Calculated properties

| formula | symmetry | case | expt. | theory | result |
|---|---|---|---|---|---|
| Li2AuAlAs2 | R3m, no. 160 | Cd_Li (10-fold site), 25% Cd | - | PBEsol | lattice parameter along the a axis 4.404 Å; cell parameter along the c axis 20.95 Å; mean distance between the dopant and its 10 nearest neighbours 3.044 Å; relative change in volume per atom 9.264 % |
| TaNbSb2 | Imm2, no. 44 | - | - | PBEsol | lattice parameter along the a axis 3.686 Å; unit-cell parameter b 3.711 Å; cell parameter along the c axis 12.09 Å; mass density 10.39 g/cm^3; mean nearest-neighbor separation 2.772 Å; minimum atomic pair distance r_min 2.769 Å |
| Zn3InGaO6 | R3m, no. 160 | Mg_In, 1 in 4 | - | PBE | lattice parameter along the a axis 3.313 Å; cell parameter along the c axis 42.18 Å; mean distance between the dopant and its 6 nearest neighbours 2.165 Å; relative change in volume per atom -1.232 % |
| PtPdSi | I-4m2 | Co substituting for Pd, 1 in 8 | - | PBEsol | lattice parameter along the a axis 3.987 Å; cell parameter along the c axis 5.637 Å; mean distance between the dopant and its 4 nearest neighbours 2.357 Å; relative change in volume per atom -1.464 % |
| IrCo3 | Cmc2_1, no. 36 | - | - | PBE | lattice parameter along the a axis 8.292 Å; unit-cell parameter b 5.134 Å; cell parameter along the c axis 4.494 Å; mass density 12.81 g/cm^3; mean nearest-neighbor separation 2.524 Å; minimum atomic pair distance r_min 2.522 Å |
| WMoSe4 | Pmma, no. 51 | - | - | rVV10 | lattice parameter along the a axis 13.17 Å; unit-cell parameter b 3.362 Å; cell parameter along the c axis 5.823 Å; mass density 7.673 g/cm^3; mean nearest-neighbor separation 2.575 Å; average layer spacing d_avg 6.585 Å |
| In3GaN4 | P3m1, no. 156 | S_N (site 4 of 4), 1 in 16 | - | PBEsol | lattice parameter along the a axis 3.487 Å; cell parameter along the c axis 11.42 Å; mean distance between the dopant and its 4 nearest neighbours 2.465 Å; relative change in volume per atom 3.692 % |
| Mo2RuIrO8 | Cmmm, no. 65 | - | - | PBE | lattice parameter along the a axis 6.727 Å; unit-cell parameter b 6.808 Å; cell parameter along the c axis 5.811 Å |
| La5Pb3 | P6_3/mcm, no. 193 | Sb_Pb, 1 in 12 | - | r²SCAN | lattice parameter along the a axis 9.594 Å; cell parameter along the c axis 7.085 Å; mean distance between the dopant and its 11 nearest neighbours 3.603 Å; relative change in volume per atom -0.621 % |
| vanadium disulfide | R-3m, no. 166 | - | - | PBE+D3(BJ) | lattice parameter along the a axis 3.128 Å; cell parameter along the c axis 17.48 Å; mass density 3.871 g/cm^3; mean nearest-neighbor separation 2.332 Å; average layer spacing d_avg 5.825 Å |
| 4H-SiC | P63mc | - | a = 3.081, c = 10.085 Å (4H), density = 3.21 g/cm³ (mixed 4H and 6H, ceramic, sintered with 1.5 wt% C added, about 0.6 wt% O in powder) | PBE | lattice parameter along the a axis 3.094 Å; cell parameter along the c axis 10.13 Å; mass density 3.171 g/cm^3; mean nearest-neighbor separation 1.894 Å; mean separation ⟨d⟩ between carbon and its 4 closest neighbors 1.896 Å |
| Zr2As3P | Pm | Hf substituting for Zr (site 4 of 4), 25% Hf | - | PBE | lattice parameter along the a axis 6.766 Å; unit-cell parameter b 3.668 Å; cell parameter along the c axis 9.017 Å; mean distance between the dopant and its 9 nearest neighbours 2.824 Å; relative change in volume per atom -0.381 % |
| wurtzite SiGe | P6_3mc, no. 186 | As_Ge, 1 in 18 | - | PBE | lattice parameter along the a axis 3.961 Å; cell parameter along the c axis 6.510 Å; mean distance between the dopant and its 4 nearest neighbours 2.463 Å; relative change in volume per atom 0.196 % |
| Ru5Rh2 | C2/m, no. 12 | - | - | r²SCAN | lattice parameter along the a axis 8.878 Å; unit-cell parameter b 2.676 Å; cell parameter along the c axis 8.049 Å |
| Ba3HfZr2O9 | P4/mmm, no. 123 | K_Ba (site 1 of 2), 1 in 6 | - | PBE | lattice parameter along the a axis 4.219 Å; cell parameter along the c axis 12.68 Å; mean distance between the dopant and its 12 nearest neighbours 3.026 Å; relative change in volume per atom -0.191 % |
| MnHgSe2 | Cm | - | - | PBE | lattice parameter along the a axis 7.353 Å; unit-cell parameter b 4.307 Å; cell parameter along the c axis 7.380 Å |
| HfTaNb2N4 | P3m1, no. 156 | - | - | r²SCAN | lattice parameter along the a axis 2.998 Å; cell parameter along the c axis 11.14 Å |
| MgZnO2 | Pm, no. 6 | Cu_Mg (site 3 of 3), 1 in 6 | - | r²SCAN | lattice parameter along the a axis 4.437 Å; unit-cell parameter b 3.270 Å; cell parameter along the c axis 9.756 Å; mean distance between the dopant and its 4 nearest neighbours 1.985 Å; relative change in volume per atom -0.250 % |
| In3NAs2 | P3m1, no. 156 | - | - | PBEsol | lattice parameter along the a axis 4.028 Å; cell parameter along the c axis 10.09 Å |
| InI | C2/c | - | - | r²SCAN | lattice parameter along the a axis 4.875 Å; unit-cell parameter b 12.90 Å; cell parameter along the c axis 4.820 Å |
| Al3V3N8 | Pm, no. 6 | - | - | PBEsol | lattice parameter along the a axis 7.570 Å; unit-cell parameter b 3.156 Å; cell parameter along the c axis 7.896 Å |
| hexagonal lanthana | - | Y_La, 1 in 12 | - | PBE | lattice parameter along the a axis 3.917 Å; cell parameter along the c axis 6.157 Å; mean distance between the dopant and its 7 nearest neighbours 2.445 Å; relative change in volume per atom -1.435 % |
| GeSi7C8 | R3m | N substituting for C (site 2 of 8), 4.17% N | - | r²SCAN | lattice parameter along the a axis 3.094 Å; cell parameter along the c axis 60.74 Å; mean distance between the dopant and its 4 nearest neighbours 1.942 Å; relative change in volume per atom -0.371 % |
| TaPO5 | P4/nmm, no. 129 | - | - | PBEsol | lattice parameter along the a axis 6.473 Å; cell parameter along the c axis 3.975 Å; mass density 5.821 g/cm^3; mean nearest-neighbor separation 1.620 Å; mean separation ⟨d⟩ between tantalum and its 6 closest neighbors 1.984 Å |